Q: What does ωB97M-V//ωB97X-D3(BJ) give for the gas-phase ligand exchange ReF6 + TiCl4 → ReClF5 + TiCl3F (remark: not checked against measurements; strong spin-orbit coupling is left out)?
A: The H(products) − H(reactants) at 298 K is -15.5 kJ/mol, the molar Gibbs energy change on reaction at 100 °C and a pressure of 1 bar is -23.3 kJ/mol, the molar Gibbs energy change on reaction at 200 °C and a pressure of 1 bar is -25.3 kJ/mol, the molar Gibbs energy change on reaction at 300 °C and a pressure of 1 bar is -27.3 kJ/mol and the molar Gibbs energy change on reaction at 400 °C and a pressure of 1 bar is -29.3 kJ/mol.

Q: What does PW6B95-D3(BJ)//ωB97X-D3(BJ) give for the gas-phase ligand exchange TaH2(CH3O)3 + AlH3 → TaH3(CH3O)2 + AlH2(CH3O) (remark: not checked against measurements)?
A: The H(products) − H(reactants) at 298 K is 7.7 kJ/mol.